When an ordered monolayer of the thiol C6HF5S (R-SH → RS* + ½ H2, R = pentafluorophenyl) on bare (0001)-oriented ruthenium surface (2.65 × 10¹⁴ molecules/cm², 1 per cell) is calculated with optB88-vdW on rev-vdW-DF2 geometries (remark: this kind of calculation missed its lab check; such changes were mostly too negative; noisy by about 0.05 eV; a ring has leant over, and binds through its carbons), the ΔWF upon coating is 0.37 eV.
We ran rev-vdW-DF2 on an ordered monolayer of the phosphonic acid C6H6F9O3P (R-PO(OH)2 → RPO3H* + ½ H2, R = 1H,1H,2H,2H-perfluorohexyl) on bare (111)-oriented aluminum surface (2.9 × 10¹⁴ molecules/cm², 1 per cell) (remark: this kind of calculation missed its lab check; such changes were mostly too negative; a thicker slab binds a little more weakly) and found that its ΔWF upon coating is -0.39 eV.
When an ordered monolayer of the amine C6H7N (R-NH2 → RNH2*, R = phenyl) on bare (111)-oriented palladium surface (4.36 × 10¹⁴ molecules/cm², 2 per cell) is calculated with optB88-vdW on rev-vdW-DF2 geometries (remark: this kind of calculation missed its lab check; r2SCAN+rVV10's magnetism here may be an artefact; such changes were mostly too negative; noisy by about 0.05 eV; not every molecule is bonded to the surface), the ΔWF upon coating is -1.74 eV.
When an ordered monolayer of the amine C12H27N (R-NH2 → RNH2*, R = dodecyl) on pristine (110) face of RuAl (3.99 × 10¹⁴ molecules/cm², 1 per cell) is calculated with BEEF-vdW on rev-vdW-DF2 geometries (remark: this kind of calculation missed its lab check; r2SCAN+rVV10's magnetism here may be an artefact; such changes were mostly too negative), the ΔWF upon coating is -2.57 eV.
We ran r2SCAN+rVV10 on rev-vdW-DF2 geometries on an ordered monolayer of the phosphonic acid C18H39O3P (R-PO(OH)2 → RPO3* + H2, R = octadecyl) on bare (111)-oriented gold surface (3.92 × 10¹⁴ molecules/cm², 2 per cell) (remark: this kind of calculation missed its lab check; such changes were mostly too negative; without the herringbone reconstruction) and found that its ΔWF upon coating is 0.27 eV.
When an ordered monolayer of the phosphonic acid C8H19O3P (R-PO(OH)2 → RPO3H* + H*, R = octyl, H* on a surface anion) on bare rutile GeO$_{2}$(110) (3.74 × 10¹⁴ molecules/cm², 2 per cell) is calculated with rev-vdW-DF2 (remark: this kind of calculation missed its lab check; sensitive to the slab's thickness; such changes were mostly too negative; a proton has passed between the heads, so the equation gives their average form), the work function change upon coating (vacuum level shift, no band bending) is -2.33 eV.
We ran rev-vdW-DF2 on an ordered monolayer of the thiol C11H24S (R-SH → RS* + ½ H2, R = undecyl) on bare Ni(111) (4.81 molecules per nm², 1 per cell) (remark: this kind of calculation missed its lab check; such changes were mostly too negative) and found that its ΔWF upon coating is -1.80 eV.
We ran optB88-vdW on rev-vdW-DF2 geometries on an ordered monolayer of the carboxylic acid C3H6O2 (R-COOH → RCOO* + ½ H2, R = ethyl) on bare (110)-oriented tantalum surface (3.72 × 10¹⁴ molecules/cm², 2 per cell) (remark: this kind of calculation missed its lab check; such changes were mostly too negative; noisy by about 0.05 eV; a carboxylate has bent over, and binds through its carbon too) and found that its ΔWF upon coating is -1.32 eV.
When an ordered monolayer of the phosphonic acid C4H11O3P (R-PO(OH)2 → RPO3H* + H*, R = butyl, H* on a surface anion) on bare rutile TiO$_{2}$(110) (5.23 × 10¹⁴ molecules/cm², 2 per cell) is calculated with r2SCAN+rVV10 on rev-vdW-DF2 geometries (remark: this kind of calculation missed its lab check; sensitive to the slab's thickness; such changes were mostly too negative; not every molecule is bonded to the surface; protons moved, so the layer isn't quite the equation's product), the work function change upon coating (vacuum level shift, no band bending) is -1.66 eV.
When an ordered monolayer of the phosphonic acid C12H27O3P (R-PO(OH)2 → RPO3* + H2, R = dodecyl) on bare Ir(111) (4.49 molecules per nm², 2 per cell) is calculated with BEEF-vdW on rev-vdW-DF2 geometries (remark: this kind of calculation missed its lab check; such changes were mostly too negative), the ΔWF upon coating is -1.62 eV.
When an ordered monolayer of the alkyne C10H18 (R-C≡CH → RCC* + ½ H2, R = octyl) on bare (111)-oriented silver surface (4.63 × 10¹⁴ molecules/cm², 1 per cell) is calculated with BEEF-vdW on rev-vdW-DF2 geometries (remark: this kind of calculation missed its lab check; such changes were mostly too negative), the ΔWF upon coating is -1.41 eV.
We ran rev-vdW-DF2 on an ordered monolayer of the amine C10H6F17N (R-NH2 → RNH2*, R = 1H,1H,2H,2H-perfluorodecyl) on bare (0001)-oriented titanium surface (2.69 × 10¹⁴ molecules/cm², 1 per cell) (remark: this kind of calculation missed its lab check; r2SCAN+rVV10's magnetism here may be an artefact; such changes were mostly too negative; without spin, though the layer may be magnetic) and found that its ΔWF upon coating is -1.10 eV.
We ran BEEF-vdW on rev-vdW-DF2 geometries on an ordered monolayer of the thiol C11H24OS (R-SH → RS* + H*, R = 11-hydroxyundecyl, H* on a surface anion) on bare rutile SnO$_{2}$(110) (3.11 × 10¹⁴ molecules/cm², 2 per cell) (remark: this kind of calculation missed its lab check; sensitive to the slab's thickness; such changes were mostly too negative) and found that its work function change upon coating (vacuum level shift, no band bending) is -1.41 eV.
We ran optB88-vdW on rev-vdW-DF2 geometries on an ordered monolayer of the carboxylic acid C11H5F17O2 (R-COOH → RCOO* + ½ H2, R = 1H,1H,2H,2H-perfluorodecyl) on bare CoSi2(111), ending in a Si-Co-Si trilayer (2.34 × 10¹⁴ molecules/cm², 2 per cell) (remark: this kind of calculation missed its lab check; such changes were mostly too negative; noisy by about 0.05 eV) and found that its ΔWF upon coating is -1.07 eV.
We ran optB88-vdW on rev-vdW-DF2 geometries on an ordered monolayer of the alkyne C12H5F17 (R-C≡CH → RCC* + ½ H2, R = 1H,1H,2H,2H-perfluorodecyl) on bare Cu(100) (2.63 molecules per nm², 1 per cell) (remark: this kind of calculation missed its lab check; such changes were mostly too negative; noisy by about 0.05 eV) and found that its ΔWF upon coating is 0.20 eV.
We ran BEEF-vdW on rev-vdW-DF2 geometries on an ordered monolayer of the carboxylic acid C13H26O2 (R-COOH → RCOO* + ½ H2, R = dodecyl) on pristine (100) face of TiC (4.29 × 10¹⁴ molecules/cm², 2 per cell) (remark: this kind of calculation missed its lab check; such changes were mostly too negative) and found that its ΔWF upon coating is -0.34 eV.
When an ordered monolayer of the phosphonic acid C10H6F17O3P (R-PO(OH)2 → RPO3H* + ½ H2, R = 1H,1H,2H,2H-perfluorodecyl) on bare WC(0001), ending in W (2.73 molecules per nm², 1 per cell) is calculated with BEEF-vdW on rev-vdW-DF2 geometries (remark: this kind of calculation missed its lab check; such changes were mostly too negative), the ΔWF upon coating is -0.47 eV.
When an ordered monolayer of the carboxylic acid C11H5F17O2 (R-COOH → RCOO* + H*, R = 1H,1H,2H,2H-perfluorodecyl, H* on a surface anion) on adsorbate-free wurtzite-structure ZnO(10$\bar{1}$0) (2.98 × 10¹⁴ molecules/cm², 1 per cell) is calculated with optB88-vdW on rev-vdW-DF2 geometries (remark: this kind of calculation missed its lab check; such changes were mostly too negative), the work function change upon coating (vacuum level shift, no band bending) is 0.43 eV.
When an ordered monolayer of the carboxylic acid C8H8O2 (R-COOH → RCOO* + ½ H2, R = benzyl) on pristine (100) face of TiN (3.74 × 10¹⁴ molecules/cm², 1 per cell) is calculated with rev-vdW-DF2 (remark: this kind of calculation missed its lab check; such changes were mostly too negative), the ΔWF upon coating is 0.40 eV.
We ran r2SCAN+rVV10 on rev-vdW-DF2 geometries on an ordered monolayer of C6H6O (R-OH → RO* + ½ H2, R = phenyl) on bare Mo(110) (3.58 molecules per nm², 1 per cell) (remark: this kind of calculation missed its lab check; such changes were mostly too negative; a ring has leant over, and binds through its carbons) and found that its ΔWF upon coating is -1.25 eV.
We ran optB88-vdW on rev-vdW-DF2 geometries on an ordered monolayer of the thiol C10H5F17S (R-SH → RS* + H*, R = 1H,1H,2H,2H-perfluorodecyl, H* on a surface anion) on bare GaN(10-10) (2.43 molecules per nm², 2 per cell) (remark: this kind of calculation missed its lab check; such changes were mostly too negative) and found that its work function change upon coating (vacuum level shift, no band bending) is 0.21 eV.
When an ordered monolayer of the alcohol C8H18O (R-OH → RO* + ½ H2, R = octyl) on pristine (110) face of NiAl (3.46 × 10¹⁴ molecules/cm², 2 per cell) is calculated with optB88-vdW on rev-vdW-DF2 geometries (remark: this kind of calculation missed its lab check; such changes were mostly too negative; noisy by about 0.05 eV), the ΔWF upon coating is -1.77 eV.
When an ordered monolayer of the sulfonic acid C18H38O3S (R-SO3H → RSO3* + H*, R = octadecyl, H* on a surface anion) on bare tetragonal SrTiO3(001), TiO2-ended (3.3 molecules per nm², 1 per cell) is calculated with r2SCAN+rVV10 on rev-vdW-DF2 geometries (remark: this kind of calculation missed its lab check; such changes were mostly too negative), the work function change upon coating (vacuum level shift, no band bending) is -1.11 eV.
When an ordered monolayer of the thiol C7H8S (R-SH → RS* + H*, R = benzyl, H* on a surface anion) on clean ($\bar{1}$11) surface of monoclinic ZrO$_{2}$ (4.51 × 10¹⁴ molecules/cm², 2 per cell) is calculated with optB88-vdW on rev-vdW-DF2 geometries (remark: this kind of calculation missed its lab check; such changes were mostly too negative; protons moved, so the layer isn't quite the equation's product), the work function change upon coating (vacuum level shift, no band bending) is -1.26 eV.